First-principles data

Compound  Symmetry  System  Theory  Computed band gap [eV]
hexagonal Zn$_2$Sr  P6/mmm, no. 191  at 3 GPa  PBEsol  0.00
BaCaZr2O6  Amm2  -  PBE  3.35
monoclinic Zr$_3$HfSi$_4$  Pm, no. 6  on the lattice of HfTi3Si4  WC  0.00
tetragonal WS$_3$  P4/nmm, no. 129  at 4 GPa  PBE  0.00
monoclinic TiCl$_4$  P2/c, no. 13  -  LDA  2.22
monoclinic TaScSr$_2$O$_6$  C2/c, no. 15  +0.5% biaxial strain in the (001) plane  r2SCAN+D3(BJ)  3.99
tetragonal ZrHf$_3$O$_8$  P-42m, no. 111  -  PBE  4.46
GeSiO4  P21  -  SCAN  4.50
Li2HfO3  C2/m  +3% biaxial strain in the (001) plane, other dimensions held  GW (G₀W₀@PBEsol)  6.19
rhombohedral Ba$_2$F$_3$Cl  R3m, no. 160  -  HSE06@PBE  7.45
tetragonal NbZrSrKO$_6$  P4/nmm, no. 129  -  PBEsol  1.01
WTiC2  Pmm2  -  LDA  0.00